{"formula": "BaZnTe2O7", "sg": "Ama2", "case": "electrons", "xc": "HSE06 + spin-orbit coupling", "Seebeck coefficient at 600 K (doping 1e+18 per cm³) [μV/K]": -656, "Seebeck coefficient at 600 K (doping 1e+19 per cm³) [μV/K]": -457, "Seebeck coefficient at 600 K (doping 1e+20 per cm³) [μV/K]": -259, "Seebeck coefficient at 600 K (doping 1e+21 per cm³) [μV/K]": -65}